DFT results

monoclinic IrV9 (space group C2/m, monoclinic) by r²SCAN-L → calculated band gap 0.0 eV
CuIn3 (space group P21/m), (110) surface, 10.6 Å film by HSE06 → work function 3.9 eV
tetragonal CaSr4O5 (space group I4/m, tetragonal), sodium-for-calcium substitution, substituted fraction x = 1/4 by SevenNet-0 (machine-learned potential) → substitution energy 3.3 eV
orthorhombic LaO2(010) (space group Amm2, orthorhombic), film thickness 7.4 Å by TM → ionization energy 3.9 eV
Y2Ni3 (space group Cmce), (110) surface, 8.8 Å film by LDA → work function 3.6 eV
trigonal In3Cu8Ag (space group P3m1, trigonal) by r²SCAN → lattice constant a 5.004 Å, lattice constant c 7.914 Å
trigonal AlGaInSb3 (space group P3m1, trigonal), lead-for-indium substitution (site 1 of 2), substituted fraction x = 1/6 by r²SCAN+SOC (remark: doubtful: it includes the strain energy of another functional's geometry) → substitution energy 1.2 eV
tetragonal RuHf2Si2(100) (space group P4/mbm, tetragonal), film thickness 12.5 Å by MACE-MPA-0 (machine-learned potential) → surface energy 2.2 J/m2
monoclinic ZnSb2(001) (space group P2_1/c, monoclinic), film thickness 8.6 Å by r²SCAN → calculated smallest direct gap 0.994 eV
InAl2N2P (space group Cm) by r²SCAN → lattice constant a 12.78 Å, lattice constant b 3.485 Å, lattice constant c 8.261 Å
monoclinic Bi3TeS3 (space group Cm, monoclinic) by r²SCAN+D3(BJ) → volume 28 Å³/atom
monoclinic Sc6Se5(110) (space group C2/m, monoclinic), film thickness 10.8 Å by PET-OMat-S (machine-learned potential) → surface energy 0.8 J/m2
orthorhombic AlY4S3 (space group Cmmm, orthorhombic), neutral vacancy on the aluminum sublattice, 32-atom supercell by HISS → density of states within about 0.4 eV of the Fermi level 0.324 states/eV per atom
rhombohedral GaAu2PdSc4 (space group R-3m, rhombohedral), indium-for-gallium substitution, substituted fraction x = 1/4 by r²SCAN+SOC → density of states within about 0.4 eV of the Fermi level 0.639 states/eV per atom
tetragonal Ni4Co2FeMn (space group P4/mmm, tetragonal), ruthenium-for-cobalt substitution (next to 4 Mn and 8 Ni), substituted fraction x = 1/8 by r²SCAN → substitution energy 0.4 eV
Pt2Au19Cu14 (space group P-1), middle pair by EAM (force field) → interaction energy of the pair (negative for attraction) -0.068 eV
K2TlFeO4 (space group I-4) by PBEsol+DMFT (remark: not the ground state) → calculated band gap 1.6 eV
orthorhombic BiInCuCo(010) (space group Pmc2_1, orthorhombic), film thickness 5.5 Å by PBEsol+SOC → surface energy 0.5 J/m2
Y3IrRhPtZn3 (space group P3), Co substituting for Rh, 1 in 6 by HSE06 → density of states within about 0.4 eV of the Fermi level 0.453 states/eV per atom
V2Mn3CoSi2 (space group R3m), (11-20) surface, 5.9 Å film by GGA-PBEsol (remark: doubtful) → density of states within about 0.2 eV of the Fermi level 0.786 states/eV per atom, spin polarisation near the Fermi level -23.51 %, largest spin moment on one atom 1.714 μB
Co3NiO8 (space group R-3m) by HSE06 (remark: doubtful: it includes the strain energy of another functional's geometry) → energy of formation -0.8 eV/atom
CoGe (space group Pnma), (001) surface, 12.1 Å film by HSE06 → density of states within about 0.2 eV of the Fermi level 0.361 states/eV per atom
orthorhombic strontium trisulfide(100) (space group Aea2, orthorhombic), film thickness 6.7 Å by r²SCAN → electron affinity 3.4 eV
Sr2RhGa6 (space group P-3m1), (10-10) surface, 20.8 Å film by WC (remark: doubtful: it includes the strain energy of another functional's geometry) → surface energy 0.7 J/m2
Y3Sc2In3N8 (space group C2/m), neutral Y vacancy (site 1 of 2), 32-atom cell by r²SCAN → mean outward shift of the defect site's first shell of neighbours 0.120 Å, largest shift of a host atom 0.158 Å
trigonal InTiHfN (space group P-3m1, trigonal) by HSE12 → calculated band gap 0.0 eV
orthorhombic copper gallium oxide (space group Pna2_1, orthorhombic), sulfur-for-oxygen substitution (site 2 of 2), substituted fraction x = 1/16 by HSE06 (remark: doubtful: it includes the strain energy of another functional's geometry) → substitution energy 1.6 eV
wurtzite-derived zinc silicon nitride, manganese-for-silicon substitution, substituted fraction x = 1/8 by r²SCAN → calculated gap between filled and empty levels 0.576 eV
hexagonal Ir2B3(10-10) (space group P6_3/mmc, hexagonal), film thickness 5.4 Å by HSE12 (remark: doubtful: it includes the strain energy of another functional's geometry) → surface energy 1.6 J/m2
SrScCuTe3 (space group P21/m), (010) surface, 6.3 Å film by GGA-PBEsol → ionization energy 4.2 eV
rhombohedral Ga5Ba6N (space group R-3c, rhombohedral) by HSE06 → density of states within about 0.4 eV of the Fermi level 0.415 states/eV per atom
BaRh2Sb (space group R-3m), Si substituting for Sb, 1 in 8 by HSE06 → substitution energy 0.3 eV